We ran DFT-PBE on Na3PSe4 (I-43m, cubic) (lattice parameters set to Na3SbSe4 values) and found that its lowest zone-center optical phonon frequency (negative if imaginary) is 47.72 1/cm, its mean electronic dielectric constant ε_∞ is 4.866, its polarization-averaged long-wavelength refractive index is 2.206 and its optical anisotropy Δn (n_e − n_o) is 0.000.
We ran PET-OMat-S (machine-learned potential) on Co3NiGeSi3 (R3, rhombohedral) and found that its lowest zone-center optical phonon frequency (negative if imaginary) is 156.3 1/cm.